Q: What does r2SCAN+U give for ZnMo$_4$O$_8$ in C2?
A: The K$_0$ is 117 GPa.

Task: estimate the r2SCAN+U result for BiFe10O16 in C2/m.
Answer: K$_0$ 143 GPa